optB88-vdW//r²SCAN+rVV10 predicts that the reaction O-[C6H15Si]* + HfCp(NMe2)3 → O-Hf(C5H5)(NMe2)2* + [C6H15Si]NMe2 (HfCp(NMe2)3 = (cyclopentadienyl)tris(dimethylamido)hafnium) at a full inhibitor layer of butyl(dimethylamino)dimethylsilane (bound by SiMe2(nBu)(NMe2) + H* → SiC6H15* + C2H7N; 2.5 per nm²), less one molecule per cell, on amorphous HfO$_2$ with 6.7 OH/nm² (simulation cell cross-section 1.19 nm²) (remark: not checked against measurements; from a constrained structure, not a true saddle; one patch of a glass that a learned potential made) has an E$_{TS}$ − E(separated reactants) of 2.62 eV and an activation barrier relative to the adsorbed state of 3.85 eV.
optB88-vdW//r²SCAN+rVV10 gives the reaction Ru(dmbd)(CO)3 → Ru(dmbd)(CO)2* + CO* (Ru(dmbd)(CO)3 = tricarbonyl(2,3-dimethylbutadiene)ruthenium) at a full inhibitor layer of butylphosphonic acid (bound by BuPO3H2 → PC4H10O3* + ½ H2; 5.4 per nm²), less one molecule per cell, on bare Cu(111) (1.48 nm² cell) (remark: not checked against measurements; a higher saddle may lie on the way; the inhibitors move aside, over an unknown barrier; the reference layer relaxed to a lower form; the top may be a constrained point on the way into the layer) an E$_{TS}$ − E(separated reactants) of 1.81 eV.
r²SCAN+rVV10 predicts that the reaction Si-H + H2 → Si-H + H2 of one molecule with one Si-H bond in non-crystalline SiCN hydrogenated to 39 at.% H (cell formula Si$_{36}$N$_{22}$C$_{28}$H$_{54}$) (single site chosen for low TS energy, bond length: 1.48 Å, attacked Si coordination: 1 H + 3 C, leaving H coordination: 1 Si) (remark: barely checked against measurements; the glass is a bond-switching model; other bonds change too; probably about 0.2 eV too low, to judge by coupled cluster on molecules; the highest of 2 saddles) has a barrier height ΔE‡ relative to the infinitely separated molecule and glass of 1.80 eV and an activation energy relative to the molecule's lowest-energy state next to the bond of 1.60 eV.
optB88-vdW//r²SCAN+rVV10 predicts that the reaction [CH3S]* + Ru(tmm)(CO)3 → [CH3S]Ru(tmm)(CO)2* + CO (Ru(tmm)(CO)3 = tricarbonyl(trimethylenemethane)ruthenium) at a full inhibitor layer of methanethiol (bound by MeSH → CH3S* + ½ H2; 6.2 per nm²), less one molecule per cell, on clean (100) surface of TiN (simulation cell cross-section 1.78 nm²) (remark: not checked against measurements; an unconfirmed saddle) has an E$_{TS}$ − E(separated reactants) of 1.31 eV and an activation barrier relative to the adsorbed state of 1.73 eV.
rev-vdW-DF2//r²SCAN+rVV10 gives the reaction [C4H11O3P]* + Ru(dmbd)(CO)3 → [C4H11O3P]Ru(dmbd)(CO)2* + CO (Ru(dmbd)(CO)3 = tricarbonyl(2,3-dimethylbutadiene)ruthenium) at a full inhibitor layer of butylphosphonic acid (bound by BuPO3H2 → PC4H10O3* + ½ H2; 5.7 per nm²), less one molecule per cell, on pristine Ru(0001) (simulation cell cross-section 1.57 nm²) (remark: not checked against measurements; a higher saddle may lie on the way; a spectator ligand has slipped on or left its metal; the reference layer relaxed to a lower form) an E$_{TS}$ − E(separated reactants) of 2.78 eV and an activation barrier relative to the adsorbed state of 3.13 eV.
ωB97M-V//r²SCAN+rVV10 gives the reaction O-H* + Ru(EtCp)(NC4H4) → O-Ru(EtCp)* + pyrrole (Ru(EtCp)(NC4H4) = (ethylcyclopentadienyl)(pyrrolyl)ruthenium) at a full inhibitor layer of acetic acid (bound by AcOH + OH* → C2H3O2* + H2O; 3.4 per nm²) on amorphous SiO$_2$ with 4.1 OH/nm² (simulation cell cross-section 1.45 nm²) (remark: not checked against measurements; from a constrained structure, not a true saddle; one patch of a glass that a learned potential made; the slab has a lower form) an E$_{TS}$ − E(separated reactants) of 1.75 eV, an activation barrier relative to the adsorbed state of 2.61 eV and a transition-state energy difference between the inhibited and uninhibited surfaces (inhibited − uninhibited, each at its best site) of 2.08 eV.
optB88-vdW//r²SCAN+rVV10 predicts that the reaction HfCl4 → HfCl3* + Cl* at a full inhibitor layer of thiophene (bound by thiophene → C4H4S*; 2.7 per nm²) on pristine W(110) (simulation cell cross-section 1.48 nm²) (remark: not checked against measurements; from a constrained structure, not a true saddle) has an E$_{TS}$ − E(separated reactants) of -0.44 eV, an activation barrier relative to the adsorbed state of 0.41 eV and a transition-state energy difference between the inhibited and uninhibited surfaces (inhibited − uninhibited, each at its best site) of 2.00 eV.
rev-vdW-DF2//r²SCAN+rVV10 predicts that the reaction N-H* + Si2Cl6 → N-SiCl3* + SiHCl3 on amorphous Si3N4 with 4.3 NH2 and 4.3 NH per nm² (1.16 nm² cell) (remark: r2SCAN+rVV10 missed its lab check on barriers; a higher saddle may lie on the way; its edge-sharing tetrahedra may be unusually reactive; one patch of a glass that a learned potential made; the slab has a lower form) has an E$_{TS}$ − E(separated reactants) of -0.43 eV.
optB88-vdW//r²SCAN+rVV10 predicts that the reaction O-[C4H12NSi]* + Hf(NMe2)4 → O-Hf(NMe2)3* + [C4H12NSi]NMe2* (Hf(NMe2)4 = tetrakis(dimethylamido)hafnium) at a full inhibitor layer of bis(dimethylamino)dimethylsilane (bound by SiMe2(NMe2)2 + H* → SiC4H12N* + C2H7N; 2.3 per nm²), less one molecule per cell, on hydroxylated (-111) surface of monoclinic ZrO$_2$, with 4.5 bridging OH groups per nm² (simulation cell cross-section 1.33 nm²) (remark: not checked against measurements; an unconfirmed saddle) has an E$_{TS}$ − E(separated reactants) of 1.68 eV and an activation barrier relative to the adsorbed state of 3.64 eV.
r²SCAN+rVV10 gives the reaction B-O + NH3 → B-NH2 + H-O of one molecule with one B-O bond in Si$_{28}$B$_6$P$_4$O$_{75}$ model of BPSG with three B and two P for every 14 Si (for one 1.37 Å bond taken as typical, with O (linking 1 B and 1 Si at 138°) displaced from the attacked B (3-fold coordinated by O)) (remark: barely checked against measurements; the glass is a bond-switching model; probably about 0.2 eV too low, to judge by coupled cluster on molecules) a barrier height ΔE‡ relative to the infinitely separated molecule and glass of 0.91 eV and an activation energy relative to the molecule's lowest-energy state next to the bond of 1.63 eV.
ωB97M-V//r²SCAN+rVV10 predicts that the reaction O-H* + GaMe3 → O-GaMe2* + CH4 (GaMe3 = trimethylgallium) at a full inhibitor layer of (dimethylamino)trimethylsilane (bound by SiMe3(NMe2) + H* → SiC3H9* + C2H7N; 2.7 per nm²), less one molecule per cell, on amorphous Al2O3 with 7.2 OH per nm² (1.11 nm² cell) (remark: not checked against measurements; one patch of a glass that a learned potential made; the slab has a lower form) has an E$_{TS}$ − E(separated reactants) of -0.79 eV, an activation barrier relative to the adsorbed state of 0.51 eV, a transition-state energy difference between the inhibited and uninhibited surfaces (inhibited − uninhibited, each at its best site) of -0.06 eV, a ΔE$_r$ for forming the adsorbed products from the non-interacting reactants of -2.71 eV and an energy of the separated products relative to the separated reactants of -2.43 eV.
rev-vdW-DF2 on r²SCAN+rVV10 geometries gives the reaction Si-OH + NH3 → Si-NH2 + H2O of one molecule with one Si-OH bond in amorphous SiO$_2$ with one OH group per six Si atoms (Si$_{36}$O$_{75}$H$_6$ model) (lowest identified by screening such bonds) (remark: barely checked against measurements; the glass is a bond-switching model; probably about 0.2 eV too low, to judge by coupled cluster on molecules) a barrier height ΔE‡ relative to the infinitely separated molecule and glass of 0.84 eV.
PBE0-D3(BJ) on r²SCAN+rVV10 geometries gives the reaction Si-O + NH3 → Si-NH2 + H-O of one molecule with one Si-O bond in Si$_4$O$_5$N$_2$ with an amorphous structure (lowest identified by screening such bonds) (remark: barely checked against measurements; a learned potential made the glass; probably about 0.2 eV too low, to judge by coupled cluster on molecules) a barrier height ΔE‡ relative to the infinitely separated molecule and glass of 0.15 eV.
rev-vdW-DF2//r²SCAN+rVV10 predicts that the reaction Mo(CO)6 → Mo(CO)5* + CO* at a full inhibitor layer of methanesulfonic acid (bound by MeSO3H → CH3SO3* + ½ H2; 5.9 per nm²) on pristine Mo(110) (simulation cell cross-section 1.54 nm²) (remark: not checked against measurements; from a constrained structure, not a true saddle; the inhibitors move aside, over an unknown barrier) has an E$_{TS}$ − E(separated reactants) of 6.12 eV, an activation barrier relative to the adsorbed state of 6.52 eV and a transition-state energy difference between the inhibited and uninhibited surfaces (inhibited − uninhibited, each at its best site) of 10.75 eV.
r²SCAN+rVV10 predicts that the reaction [C6H6N]* + MoO2Cl2 → Cl* + [C6H6N]MoO2Cl* at a full inhibitor layer of aniline (bound by aniline → C6H6N* + H*; 4.5 per nm²) on bare C54-TiSi2(001) (1.57 nm² cell) (remark: not checked against measurements; from a constrained structure, not a true saddle; the slab has a lower form; the top may be a constrained point on the way into the layer) has an E$_{TS}$ − E(separated reactants) of 0.67 eV.
PBE0-D3(BJ) on r²SCAN+rVV10 geometries gives the reaction Si-H + H2O → Si-OH + H2 of one molecule with one Si-H bond in amorphous SiN:H containing 20 at.% hydrogen (modeled as Si$_{44}$N$_{62}$H$_{26}$) (one typical site, r(Si–H) = 1.47 Å, CN of attacked Si = 1 H + 3 N, CN of leaving H = 1 Si) (remark: barely checked against measurements; the glass is a bond-switching model; probably about 0.2 eV too low, to judge by coupled cluster on molecules) a barrier height ΔE‡ relative to the infinitely separated molecule and glass of 1.54 eV and an activation energy relative to the molecule's lowest-energy state next to the bond of 2.31 eV.